When a neutral Ba vacancy in BaPt$_2$Sb$_2$ [C2/m] (40-atom host supercell) is calculated with DFT (PBEsol), the density of states within about 0.4 eV of the Fermi energy is 0.507 states/eV per atom.
We ran HSE06 hybrid DFT on a Pb-on-Sn substitution (next to 1 Ge, 2 Si and 1 Sn) in Sn$_2$GeSi$_2$ [P-1] (1 in every 12 substituted) and found that its density of states within about 0.4 eV of the Fermi energy is 0.037 states/eV per atom.
When a neutral Rh vacancy in La$_2$RhPtP$_2$ [P3m1] (54-atom host supercell) is calculated with DFT (PBEsol), the density of states within about 0.4 eV of the Fermi energy is 0.431 states/eV per atom.
When a Co-on-Ge substitution in A15 niobium-germanium (1 in every 8 substituted) is calculated with HISS, the density of states within about 0.4 eV of the Fermi energy is 0.744 states/eV per atom.
We ran HISS on Ti$_3$S$_5$Te [P3m1] and found that its density of states within about 0.4 eV of the Fermi energy is 0.229 states/eV per atom.
We ran r2SCAN meta-GGA on CrPd$_2$Au [P4/mmm] and found that its density of states within about 0.4 eV of the Fermi energy is 0.856 states/eV per atom, its spin polarization around the Fermi energy is 58.27 % and its max. atomic spin moment m$_s$ is 3.640 μ_B.
We ran BEEF-vdW on a Br-on-S substitution (next to 3 Ba and 3 Y) in BaY$_2$S$_3$ [P-3m1] (with 16.7% bromine) and found that its density of states within about 0.4 eV of the Fermi energy is 0.462 states/eV per atom.
We ran HSE06 hybrid DFT on VNi$_6$Si [P4/mmm] and found that its density of states within about 0.4 eV of the Fermi energy is 0.505 states/eV per atom.